the reaction CHCHCHCCH* + O* → CHCCHCHC* + OH* on Ru(10-11) was studied in rev-vdW-DF2 (remark: this method missed its lab check), where its activation barrier from the separately adsorbed reactants equals 1.17 eV.